Simulation summary

Within DFT (r2SCAN), a substitutional nitrogen impurity at the phosphorus site (site 7 of 7) in monoclinic In5Al3P7Sb [No. 6] (on 1 of 14 sublattice sites) is found to have a substitutional energy of 1.2 eV.
Lu substituting for Sc in LaSc2O4 [I41/amd] (1 in 8) was studied in mBEEF (remark: doubtful: it includes the strain energy of another functional's geometry), where its substitutional energy equals 0.2 eV.
Within mBEEF, a substitutional cadmium impurity at the tantalum site in orthorhombic TaB [No. 63] (on 1 of 14 sublattice sites) (remark: doubtful: it includes the strain energy of another functional's geometry) is found to have a substitutional energy of 4.6 eV.
Within BEEF-vdW, a substitutional gallium impurity at the silicon site in cubic TiOsRuSi [No. 216] (on 1 of 8 sublattice sites) is found to have a substitutional energy of 0.8 eV.
A substitutional gold impurity at the palladium site (site 1 of 4) in triclinic Ti2NbPd8 [No. 2] (on 1 of 24 sublattice sites) was studied in BEEF-vdW (remark: doubtful: it includes the strain energy of another functional's geometry), where its substitutional energy equals 0.3 eV.
Within AM05, a substitutional cobalt impurity at the copper site in 3R-CuAlO2 (on 1 of 16 sublattice sites) (remark: doubtful: it includes the strain energy of another functional's geometry) is found to have a substitutional energy of 1.3 eV.
Within SOGGA11, a substitutional lead impurity at the silver site (5-fold site) in triclinic Ag2Cr2O7 [No. 2] (on 1 of 8 sublattice sites) (remark: doubtful: it includes the strain energy of another functional's geometry) is found to have a substitutional energy of -1.4 eV.
Pt substituting for Ti in Ba2TiNbO6 [Fm-3m] (1 in 4) was studied in PET-OMat-S (machine-learned potential), where its substitutional energy equals 7.7 eV.
Within hybrid DFT (HSE06), a substitutional bismuth impurity at the tellurium site in rhombohedral Cu3VS3Te [No. 160] (on 1 of 4 sublattice sites) (remark: doubtful: it includes the strain energy of another functional's geometry) is found to have a substitutional energy of 2.1 eV.
Within PET-OMAD-S (machine-learned potential), a substitutional zirconium impurity at the titanium site in monoclinic TiV5 [No. 12] (on 1 of 4 sublattice sites) is found to have a substitutional energy of 0.5 eV.
Within DFT (PBEsol), Sn substituting for Al in ZrRuAl [P31m] (1 in 9) is found to have a substitutional energy of 0.1 eV.
A substitutional cadmium impurity at the tin site in L12 Pt3Sn (on 1 of 8 sublattice sites) was studied in hybrid DFT (HSE06) (remark: doubtful: it includes the strain energy of another functional's geometry), where its substitutional energy equals 0.8 eV.
Within DFT (r2SCAN), a substitutional rhenium impurity at the tungsten site in monoclinic WAlO4 [No. 12] (on 1 of 6 sublattice sites) (remark: doubtful: two programs disagree under PBEsol) is found to have a substitutional energy of 1.9 eV.
A substitutional tellurium impurity at the selenium site (site 1 of 2) in orthorhombic Pb4SSe3 [No. 65] (on 1 of 12 sublattice sites) was studied in DFT (PBEsol), where its substitutional energy equals 0.5 eV.
A substitutional ruthenium impurity at the iron site in triclinic FePt2Sn4 [No. 2] (on 1 of 4 sublattice sites) was studied in DFT (PBEsol), where its substitutional energy equals 0.0 eV.
Within MACE-MPA-0 (machine-learned potential), a substitutional silver impurity at the rhodium site in trigonal Y3IrRhPtZn3 [No. 143] (on 1 of 6 sublattice sites) is found to have a substitutional energy of 1.1 eV.
Within hybrid DFT (HSE06), Sn substituting for Ag in hcp Ag [P63/mmc] (1 in 36) (remark: doubtful: it includes the strain energy of another functional's geometry) is found to have a substitutional energy of -0.4 eV.
As substituting for S in Sb2SSe2 [R3m] (1 in 7) was studied in SevenNet-l3i5 (machine-learned potential) (remark: doubtful: it includes the strain energy of another functional's geometry), where its substitutional energy equals 0.4 eV.
A substitutional oxygen impurity at the carbon site in trigonal V4In2CN [No. 164] (on 1 of 4 sublattice sites) was studied in DFT (r2SCAN), where its substitutional energy equals -1.6 eV.
A substitutional ruthenium impurity at the nickel site in CuAl2-type Ta2Ni (on 1 of 8 sublattice sites) was studied in DFT (PBEsol), where its substitutional energy equals 0.3 eV.
Within DFT (r2SCAN), Cu substituting for Hf in Hf2S [P63/mmc] (1 in 16) is found to have a substitutional energy of 1.7 eV.
A substitutional bismuth impurity at the sulfur site in hexagonal KLiS [No. 194] (on 1 of 8 sublattice sites) was studied in r²SCAN+D4, where its substitutional energy equals 4.1 eV.
A substitutional zinc impurity at the aluminum site (next to 1 Ni and 7 Ru) in rhombohedral Ru6NiAl7 [No. 148] (on 1 of 14 sublattice sites) was studied in SOGGA (remark: doubtful: it includes the strain energy of another functional's geometry), where its substitutional energy equals 1.6 eV.
Within DFT (PBEsol), a substitutional sulfur impurity at the tellurium site (site 2 of 3) in tetragonal Cd3SeTe2 [No. 115] (on 1 of 8 sublattice sites) is found to have a substitutional energy of -0.4 eV.